Simulation summary

formula  symmetry  method  bulk modulus B_0 [GPa]
Hf3Si  P4_2/n  r²SCAN  133
AlZr8N7  P6_3/mmc  r²SCAN  219